* SbAsS3 (space group P21/c, monoclinic), reaction: uptake_O2: the RPA on a reaction (on r2SCAN's orbitals) −ΔE_RPA for O2 uptake 3.78 eV per molecule
* defect chalcopyrite HgGa2S4, reaction: uptake_O2: the RPA on a reaction (on r2SCAN's orbitals) −ΔE_RPA for O2 uptake 4.21 eV per molecule
* IrP2 (space group P21/c, monoclinic), reaction: uptake_O2: the RPA on a reaction (on r2SCAN's orbitals) −ΔE_RPA for O2 uptake 4.91 eV per molecule
* ZnTiN2 (space group Pmc21, orthorhombic), reaction: uptake_O2: the RPA on a reaction (on r2SCAN's orbitals, with some energies from r2SCAN) (remark: with the correction of another form of a product) −ΔE_RPA for O2 uptake 6.42 eV per molecule